First-principles data

PBEsol on HSE06 geometries run on magnesium oxide (MgO) [Fm-3m], boron substituting for magnesium adjacent to sodium substituting for magnesium, charge -1, spin 1/2, about Cs symmetry, nucleus: O with 1 B at 1.52 Å, 4 Mg at 2.08 to 2.44 Å and 1 Na at 2.19 Å, 1.52 Å from the atom with the most spin, mean of 2 alike finished: a_iso(¹⁷O) = -69.0 MHz, anisotropic ¹⁷O hyperfine coupling constant b (A∥ = a + 2b) = -4.39 MHz, oxygen-17 quadrupole coupling constant (QCC) = -4.80 MHz, atomic spin population (Voronoi partitioning) = 0.037 electrons